| Compound | Space group | Method | Result |
|---|---|---|---|
| Co₉Hf₂La | R3̄m | r2SCAN | electrons per atom (filled shells, La 5d) 2.8; band centre from the Fermi level (filled shells, La 5d) -2.94 eV; electrons per atom (filled shells, La 4f) 0.3; band centre from the Fermi level (filled shells, La 4f) -1.95 eV; electrons per atom (filled shells, Hf 5d) 3.1; band centre from the Fermi level (filled shells, Hf 5d) -2.81 eV |
| FrSb(PO4)2 | P-3 | HSE06 | calculated band gap 5.20 eV |